First-principles data

At the r²SCAN+rVV10 level, SiCl4 adsorbed on a bare anatase TiO2(101) slab (coverage 0.86 per nm², reacted: split into SiCl3 (on O and Ti) and Cl (on Ti), 1 Si-Cl bond opened) (remark: not checked against measurements; other products may be lower) shows a reactive adsorption energy from the gas (negative if exothermic) of -1.64 eV.

At the r²SCAN+rVV10 level, GaI3 adsorbed on the clean Cu(111) surface (coverage 1.14 per nm², reacted: split into GaI (on Cu) and 2 × I (on Cu), 2 Ga-I bonds opened) (remark: this method missed its lab check; counts from the monomer, though the vapour can be largely dimers; other products may be lower) shows a reactive adsorption energy from the gas (negative if exothermic) of -3.74 eV.

At the r²SCAN+rVV10 level, Ga(NMe2)3 adsorbed on hydroxylated wurtzite ZnO(10-10), with 3.0 terminal OH, 3.0 bridging OH and 3.0 H2O per nm² (coverage 0.75 per nm², reacted: GaC6H19N3 (with H from the surface, on O)) (remark: not checked against measurements; counts from the monomer, though the vapour can be largely dimers; other products may be lower) shows a reactive adsorption energy from the gas (negative if exothermic) of -2.41 eV.

At the ωB97M-V//r²SCAN+rVV10 level, COS adsorbate on a hydroxylated monoclinic HfO2(-111) surface with terminal and bridging OH coverages of 2.3 and 2.3 per nm², respectively (coverage 0.76 per nm², reacted: CHSO2 (with OH from the surface, on Hf)) (remark: not checked against measurements; other products may be lower) shows a reactive adsorption energy from the gas (negative if exothermic) of -0.89 eV.

According to RPBE-D3//r²SCAN+rVV10, BCl3 adsorbed on Si(100)-(2×1), with one F on each dimer atom (coverage 0.85 per nm², reacted: split into BFCl2 (with F from the surface, unbound) and Cl (on Si), 1 B-Cl bond opened) (remark: not checked against measurements; other products may be lower) has a reactive adsorption energy from the gas (negative if exothermic) of -0.62 eV.

According to ωB97M-V//r²SCAN+rVV10, SiMe2Cl2 adsorbed on hydroxylated monoclinic ZrO2(-111), with 4.5 bridging OH per nm² (coverage 0.75 per nm², reacted: split into SiC2H6Cl (on O) and Cl (on Zr), 1 Si-Cl bond opened) (remark: not checked against measurements; other products may be lower) has a reactive adsorption energy from the gas (negative if exothermic) of -2.13 eV.

According to r²SCAN+rVV10, SiCl4 on p(2×1)-O/W(110), 0.5 ML O in threefold hollows (coverage 0.88 per nm², reacted: split into SiCl3 (on O) and Cl (on W), 1 Si-Cl bond opened) (remark: not checked against measurements; other products may be lower) has a reactive adsorption energy from the gas (negative if exothermic) of -1.70 eV.

At the HSE06-D3//r²SCAN+rVV10 level, Zr(OiPr)4 adsorbed on α-cristobalite SiO2(101) with 4.9 single silanols per nm² (coverage 0.61 per nm², reacted: ZrC12H29O4 (with H from the surface, on O)) (remark: the same calculation in r2SCAN+rVV10 missed its lab check; counts from the monomer, though the vapour can be largely dimers; other products may be lower) shows a reactive adsorption energy from the gas (negative if exothermic) of -2.00 eV.